Computed values

Formula & Symmetry & Case & Functional & Remark & Result & experiment \\
\hline
Fe$_{3}$Pt$_{2}$PdNi$_{6}$ & No. 25 & - & N12 & doubtful: it includes the strain energy of another functional's geometry & formation energy -0.1 eV per atom & - \\
ZrPt2S4Se2 & P3m1 & - & DFT (LDA) & doubtful: it includes the strain energy of another functional's geometry & formation energy -0.8 eV per atom & - \\
Ba$_{2}$SrCu$_{3}$As$_{3}$ & No. 155 & uniaxial strain ∥ [11$\bar{2}$0]: +1% & optB88-vdW & - & density of states within about 0.4 eV of the Fermi level 0.271 states/eV per atom & - \\
MgCrGaO$_{4}$ & No. 74 & - & DFT-r2SCAN & not the ground state & formation energy -2.5 eV per atom & - \\
FePt$_{6}$In & No. 123 & - & DFT (LDA) & - & volume 15 Å³ per atom & - \\
As & Pm-3m & - & PBEsol+D3(BJ) & - & density of states within about 0.4 eV of the Fermi level 0.301 states/eV per atom & - \\
AlW$_{4}$ & No. 87 & - & DFT-r2SCAN & - & bulk modulus 268 GPa & - \\
La$_{2}$AlTe & No. 166 & - & DFT-r2SCAN & - & density of states within about 0.2 eV of the Fermi level 0.521 states/eV per atom; mean Fermi velocity 4.254 10⁵ m/s; shear modulus (Hill average) 22.63 GPa; Young's modulus (Hill average) 58.81 GPa; elastic constant C11 74.08 GPa; elastic constant C12 24.65 GPa & - \\
Ni$_{2}$Ag$_{2}$Cu$_{3}$Al$_{3}$ & No. 8 & - & DFT (LDA) & - & density of states within about 0.2 eV of the Fermi level 0.387 states/eV per atom & - \\
α-PbO2-type GeO2 & Pbcn & - & DFT-r2SCAN & - & shear modulus (Hill average) 148.5 GPa; Young's modulus (Hill average) 374.8 GPa; Poisson's ratio (Hill average) 0.262; longitudinal speed of sound in a polycrystal 8.521 km/s; transverse speed of sound in a polycrystal 4.837 km/s & GeO2 (amorphous): Poisson's ratio 0.192; GeO2 (amorphous, vitreous): Young's modulus 45 GPa (77 K); GeO2 (rutile, P42/mnm): longitudinal speed of sound 8.56 km/s (293 K, Hill average of single-crystal elastic constants, ultrasonic pulse), transverse speed of sound 4.85 km/s (polycrystal); GeO2 (tetragonal, P42/mnm): shear modulus 150 GPa (isotropic average) \\
Sn4Ge5Si5 & R3m & -2% biaxial strain in the (0001) plane & PET-OMat-S (machine-learned potential) & - & energy relative to the unstrained cell 8.459 meV/atom; mean in-plane stress, positive in tension -2.707 GPa & - \\
Co$_{3}$FePdNi$_{3}$ & No. 99 & - & DFT-r2SCAN & doubtful: the cell isn't fully relaxed & density of states within about 0.2 eV of the Fermi level 0.783 states/eV per atom; spin polarisation near the Fermi level -62.35 %; largest spin moment on one atom 3.066 μB & - \\